Computed values

DFT-r2SCAN predicts that rhombohedral lithium hexafluoroniobate (LiNbF6) [R-3] has a theoretical density of 3.31 g cm⁻³, a formation energy ΔEcp relative to the most competing phases of -84 meV per atom and an E_coh of 5.04 eV/atom. DFT-r2SCAN predicts that trigonal Eu2HClF2 [P-3m1] has a theoretical density of 6.04 g cm⁻³, a formation energy ΔEcp relative to the most competing phases of 72 meV per atom and an E_coh of 4.50 eV/atom.